Crystal  Space group  Case  Functional  Remark  Result
amorphous oxide with a metal composition of In:Ga:Zn = 3:2:1  -  In atom (bonded to 4 O; to 5 O without the defect; 2.98 Å from the defect) at an O vacancy (charge 0; the missing O was bonded to 2 In, 1 Ga and 1 Zn; nearest metals Zn at 1.7 Å, Ga at 1.7 Å, In at 2.6 Å, In at 3.0 Å and In at 3.7 Å)  DFT-r2SCAN  such values missed their lab check, which had only other elements; a learned potential made the glass  C_Q(¹¹⁵In) -222 MHz; EFG asymmetry parameter η 0.73
non-crystalline Ta₂O₅ with 4.7 surface OH groups per square nanometer  -  3-hexyne adsorbed, surface cell area 1.27 nm²  optB88-vdW//r2SCAN+rVV10  not checked against measurements; one patch of a glass that a learned potential made; the slab has a lower form  molecular adsorption energy (negative if bound) -1.10 eV
the aqueous conversion of [In(C6H8N3O2)(H2O)3]²⁺ (octahedral, singlet, ligand bound by 1 amine N, 1 carboxyl O and 1 ring N, protonated at ring N) to [In(C6H10N3O2)(OH)2(H2O)3]²⁺ (octahedral, singlet, ligand bound by 1 carboxyl O, protonated at amine N and ring N ×2)  -  balanced by liquid water; ligand, in any protonation state: L-histidinate  r2SCAN-D4/SMD//B3LYP-D4 with no outer waters  not checked against measurements  ΔG°(25 °C) 9.3 kJ mol⁻¹
rhombohedral germanium(II) telluride  -  Sb atom occupying a Te lattice site  HSE06 + a hydrogenic model with r2SCAN's band mass  spin-orbit coupling matters here, and is left out; this method missed its lab check  acceptor level (0/-) above E_v 0.00 eV; acceptor level (0/-) below E_c 0.73 eV
gaseous HfPh(OMe)3⁺  -  doublet, rearranged, cation of: trimethoxo(phenyl)hafnium  ωB97X-D3(BJ)  -  zero-point energy correction 5.865 eV
rhombohedral aluminum trifluoride  -  B interstitial defect  DD-RSH-CAM  a lower state may be missing; this method missed its lab check  maximum stable charge state 3 e; lower limit of the stable charge states -3 e
SiC  P63mc  4H polytype, in shear on (0001) along [2-1-10], other stresses relaxed  DFT-r2SCAN  -  ΔV/V_0 at shear strain γ = 1.4% 0.0 %; ΔV/V_0 at shear strain γ = 3.5% 0.0 %; ΔV/V_0 at shear strain γ = 7% 0.0 %; ΔV/V_0 at shear strain γ = 10.5% -0.1 %; ΔV/V_0 at shear strain γ = 14% -0.2 %; ΔV/V_0 at shear strain γ = 17.5% -0.3 %
H-covered Si(111) with one adatom bound to each topmost Si  -  etch step (*Si)GeH2Cl → *SiH + GeHCl(g) (GeHCl leaving), cell area 1.15 nm²  r2SCAN+rVV10  the saddle covers only part of the step  zero-point correction to the activation barrier -0.07 eV